Relaxed structures from a DFT study of Ga on Si's site next to a vacancy of Si in SiC (P63mc)

They can include metastable forms and reference structures, such as a clean host or a free molecule. Learned potentials proposed many of the starting structures, and made any amorphous part.

A periodic cell (C80GaSi78, charge -3, net moment 2 μB), relaxed in HSE06:
159
Lattice="-6.1558 10.6622 0 7.6948 -2.6655 -10.0772 -12.3116 -5.3311 0" pbc="T T T"
Si -6.155 -5.331 -10.076
Si 0.008 -5.335 -10.071
Si 1.537 -2.679 -10.07
Si -3.082 5.346 -10.073
C -6.157 -5.332 -8.191
C -3.08 -5.336 -8.196
C -7.694 -2.668 -8.191
C -4.615 -2.668 -8.193
C -1.534 -2.666 -8.199
C 1.54 -2.655 -8.173
C 4.617 -2.666 -8.194
C -9.233 -0.002 -8.189
C -6.16 -0.001 -8.197
C -3.076 0.002 -8.199
C 0.001 -0.001 -8.192
C 3.075 -0.002 -8.199
C -10.775 2.668 -8.186
C -7.703 2.662 -8.197
C -4.625 2.663 -8.195
C -1.527 2.662 -8.184
C 1.541 2.664 -8.193
C -6.166 5.325 -8.177
C -3.065 5.337 -8.162
C 0.004 5.331 -8.187
Si -3.069 -3.561 -7.561
Si 0.002 -3.558 -7.556
Si -7.692 -0.891 -7.552
Si -4.617 -0.885 -7.563
Si -1.541 -0.89 -7.563
Si 1.537 -0.888 -7.552
Si 4.613 -0.89 -7.554
Si -9.235 1.778 -7.553
Si -6.159 1.781 -7.562
Si -3.08 1.781 -7.569
Si 0.001 1.774 -7.558
Si 3.076 1.771 -7.562
Si -4.616 4.441 -7.561
Si -1.536 4.439 -7.555
Si 1.541 4.441 -7.557
Si -0.001 7.11 -7.554
Si -4.618 -6.214 -7.537
Si -6.155 -3.558 -7.544
Si -7.697 4.438 -7.548
Si -3.077 7.111 -7.548
C -7.703 -6.221 -5.681
C -9.244 -3.563 -5.68
C -6.157 -3.556 -5.665
C -3.061 -3.563 -5.69
C -10.771 -0.891 -5.663
C -7.696 -0.892 -5.663
C -4.618 -0.883 -5.683
C -1.541 -0.89 -5.667
C 1.532 -0.889 -5.661
C -12.311 1.779 -5.661
C -9.237 1.777 -5.662
C -6.16 1.784 -5.678
C -3.078 1.777 -5.668
C -0.001 1.774 -5.661
C -7.696 4.44 -5.673
C -4.613 4.443 -5.664
C -1.532 4.441 -5.657
C -10.775 4.451 -5.653
C -6.153 7.106 -5.663
C -3.075 7.11 -5.655
Si -9.233 -5.337 -5.031
Si -6.157 -5.323 -4.962
Si -7.701 -2.68 -5.026
Si -4.597 -2.686 -5.046
Si -1.542 -2.673 -5.035
Si -12.307 0.005 -5.036
Si -9.227 0 -5.033
Si -6.153 0.007 -5.031
Si -3.086 -0.006 -5.037
Si -0.005 -0.004 -5.036
Si -13.849 2.677 -5.028
Si -10.772 2.684 -5.026
Si -7.696 2.674 -5.03
Si -4.622 2.665 -5.042
Si -1.541 2.664 -5.039
Si 1.54 2.66 -5.037
Si -9.239 5.342 -4.974
Si -6.162 5.325 -5.033
Si -3.076 5.331 -5.038
Si -4.618 7.994 -5.036
C -4.507 -2.547 -3.253
C -10.799 -2.665 -3.15
C -7.799 -2.726 -3.187
C -6.157 0.087 -3.184
C -4.61 2.675 -3.151
C -12.438 5.283 -3.17
C -9.127 5.308 -3.17
C -7.654 7.997 -3.15
C -9.283 -5.344 -3.148
C -12.304 0.004 -3.148
C -9.234 -0.002 -3.148
C -3.07 0.012 -3.149
C -0.015 0 -3.148
C -13.853 2.643 -3.144
C -10.774 2.678 -3.147
C -7.706 2.666 -3.145
C -1.542 2.671 -3.15
C -6.123 5.336 -3.147
C -3.064 5.326 -3.148
C -4.608 7.99 -3.148
Si -7.69 -4.47 -2.549
Si -10.787 -4.447 -2.527
Si -12.317 -1.772 -2.523
Si -9.237 -1.795 -2.532
Ga -6.152 -1.832 -2.514
Si -3.047 -1.798 -2.529
Si -13.846 0.89 -2.524
Si -10.763 0.908 -2.525
Si -7.68 0.896 -2.535
Si -4.629 0.886 -2.534
Si -1.546 0.892 -2.522
Si -15.384 3.552 -2.53
Si -12.314 3.616 -2.54
Si -9.241 3.624 -2.538
Si -6.164 3.558 -2.533
Si -3.082 3.555 -2.524
Si -7.716 6.205 -2.537
Si -4.606 6.214 -2.525
Si -6.145 8.88 -2.523
C -10.781 -4.443 -0.628
C -12.313 -1.776 -0.627
C -9.235 -1.779 -0.628
C -13.849 0.885 -0.626
C -10.77 0.891 -0.627
C -7.69 0.887 -0.628
C -4.619 0.885 -0.628
C -1.539 0.891 -0.624
C -12.316 3.549 -0.63
C -15.39 3.553 -0.628
C -9.229 3.554 -0.629
C -6.155 3.554 -0.63
C -3.078 3.552 -0.626
C -13.867 6.221 -0.63
C -7.679 6.222 -0.626
C -4.609 6.219 -0.625
C -9.223 8.887 -0.625
C -6.151 8.887 -0.622
C -6.158 -1.778 -0.511
C -10.767 6.227 -0.426
Si -10.77 -2.667 -0.004
Si -15.385 -0.001 -0.001
Si -12.307 0.003 -0.002
Si -9.228 -0.002 -0.013
Si -3.08 -0.005 -0.009
Si -0.001 0.002 0.001
Si -16.923 2.666 -0.003
Si -13.845 2.669 -0.01
Si -10.772 2.677 -0.017
Si -7.699 2.664 -0.013
Si -4.622 2.659 -0.009
Si -15.388 5.335 -0.01
Si -12.321 5.335 -0.04
Si -9.224 5.333 -0.028
Si -6.155 5.332 -0.009
Si -7.695 7.992 -0.006

A periodic cell (C80GaSi78, charge -2, net moment 3 μB), relaxed in HSE06:
159
Lattice="-6.1558 10.6622 0 7.6948 -2.6655 -10.0772 -12.3116 -5.3311 0" pbc="T T T"
Si -4.619 2.673 -10.053
Si -1.536 2.677 -10.051
C -6.156 -5.328 -8.19
C -3.079 -5.332 -8.191
C -7.693 -2.667 -8.19
C -4.614 -2.662 -8.193
C -1.536 -2.665 -8.192
C 1.542 -2.662 -8.189
C 4.617 -2.663 -8.191
C -9.232 -0.001 -8.188
C -6.161 -0.001 -8.194
C -3.073 0.006 -8.197
C 0.005 0.001 -8.187
C 3.077 0.001 -8.194
C -10.775 2.665 -8.189
C -7.7 2.662 -8.194
C -4.634 2.655 -8.167
C -1.518 2.657 -8.163
C 1.544 2.665 -8.187
C -6.157 5.328 -8.194
C 0.006 5.329 -8.186
C -3.075 5.327 -8.049
Si -4.618 -6.219 -7.554
Si -6.152 -3.552 -7.554
Si -3.075 -3.553 -7.557
Si 0.006 -3.559 -7.565
Si -7.693 -0.889 -7.558
Si -4.614 -0.879 -7.568
Si -1.537 -0.886 -7.563
Si 1.539 -0.893 -7.559
Si 4.613 -0.893 -7.564
Si -9.236 1.778 -7.558
Si -6.161 1.776 -7.552
Si -3.076 1.787 -7.561
Si 3.08 1.775 -7.559
Si -7.688 4.441 -7.565
Si -4.607 4.444 -7.575
Si -1.544 4.445 -7.572
Si 1.538 4.443 -7.558
Si -3.077 7.093 -7.576
Si -0.005 7.106 -7.561
Si 0.006 1.775 -7.547
C -7.704 -6.222 -5.681
C -9.233 -3.556 -5.666
C -6.152 -3.552 -5.665
C -3.078 -3.553 -5.668
C -10.767 -0.889 -5.661
C -7.693 -0.889 -5.664
C -4.615 -0.873 -5.686
C -1.539 -0.887 -5.667
C 1.535 -0.888 -5.664
C -12.312 1.779 -5.663
C -9.235 1.778 -5.662
C -6.161 1.776 -5.663
C -3.074 1.784 -5.665
C 0.008 1.774 -5.653
C -10.773 4.445 -5.663
C -7.687 4.437 -5.682
C -4.623 4.438 -5.659
C -1.523 4.44 -5.655
C -6.154 7.106 -5.669
C -3.079 7.119 -5.66
Si -3.076 5.331 -5.06
Si -6.168 -5.335 -5.03
Si -10.768 -2.667 -5.035
Si -7.69 -2.67 -5.037
Si -1.539 -2.67 -5.041
Si -4.614 -2.646 -5.034
Si -12.309 0.001 -5.038
Si -9.229 0.001 -5.036
Si -6.152 0.004 -5.041
Si -3.079 0.009 -5.044
Si -0.002 -0.003 -5.035
Si 3.076 -0.003 -5.039
Si -10.774 2.673 -5.034
Si -7.693 2.669 -5.037
Si -4.619 2.668 -5.042
Si -1.533 2.67 -5.038
Si -9.221 5.327 -5.032
Si -6.153 5.327 -5.041
Si -4.616 7.995 -5.041
Si -1.544 7.999 -5.04
C -9.257 -5.332 -3.151
C -7.694 -2.671 -3.159
C -4.615 -2.555 -3.189
C -6.159 0.018 -3.161
C -3.07 0.025 -3.163
C -13.858 2.651 -3.15
C -7.688 2.657 -3.15
C -4.614 2.667 -3.151
C -12.402 5.284 -3.189
C -9.144 5.287 -3.19
C -6.136 5.333 -3.15
C -3.072 5.328 -3.157
C -7.694 7.993 -3.162
C -4.621 7.996 -3.15
C -10.771 -2.665 -3.147
C -12.303 0.005 -3.147
C -9.23 0.001 -3.147
C -0.009 -0.001 -3.146
C -10.77 2.673 -3.147
C -1.532 2.672 -3.148
Si -7.697 -4.456 -2.528
Si -10.782 -4.445 -2.519
Si -12.307 -1.771 -2.519
Si -9.223 -1.781 -2.516
Si -6.143 -1.765 -2.526
Si -3.086 -1.763 -2.528
Si -13.851 0.885 -2.524
Si -10.766 0.899 -2.518
Si -7.685 0.891 -2.518
Si -4.616 0.888 -2.525
Si -1.544 0.895 -2.517
Si -15.393 3.552 -2.524
Si -12.325 3.565 -2.525
Si -9.218 3.57 -2.525
Si -6.154 3.556 -2.524
Si -3.076 3.556 -2.524
Ga -10.772 6.247 -2.494
Si -7.692 6.209 -2.528
Si -4.608 6.217 -2.525
Si -6.167 8.879 -2.517
C -6.297 -1.691 -0.69
C -9.087 8.974 -0.69
C -10.779 -4.444 -0.624
C -12.312 -1.77 -0.625
C -9.245 -1.781 -0.622
C -13.851 0.884 -0.626
C -10.768 0.894 -0.624
C -7.692 0.901 -0.622
C -4.616 0.896 -0.628
C -1.536 0.906 -0.621
C -12.322 3.546 -0.625
C -15.389 3.552 -0.628
C -9.22 3.555 -0.624
C -6.152 3.558 -0.627
C -3.078 3.557 -0.626
C -10.773 6.069 -0.552
C -13.858 6.213 -0.627
C -7.687 6.216 -0.625
C -4.611 6.219 -0.625
C -6.145 8.88 -0.621
Si -13.849 -2.658 -0.001
Si -10.776 -2.666 -0.002
Si -7.68 -2.675 -0.004
Si -12.306 0.006 -0.004
Si -9.226 0 -0.006
Si -6.144 -0.006 0
Si -3.086 -0.004 0
Si -0.007 -0.003 -0.003
Si -16.924 2.665 -0.003
Si -13.85 2.665 -0.007
Si -10.768 2.681 -0.012
Si -7.694 2.671 -0.003
Si -4.618 2.666 -0.007
Si -15.389 5.331 -0.007
Si -6.157 5.334 -0.005
Si -3.076 5.33 -0.003
Si -7.707 7.988 0
